Simulation summary

BaMg5Sb4 in P-3m1 by HSE => calculated Eg^dir 1.68 eV
NaCu3S3 in P-6m2 by GGA-PBEsol => mass per unit volume 4.43 g/cc, D(EF) 0.65 per eV per atom
Cs4Na5Sb3 in P-43m by r²SCAN+rVV10 => formation enthalpy -0.39 eV/atom
YRu5Si3B in P4/nmm, no spin by r²SCAN => bulk elastic modulus 210 GPa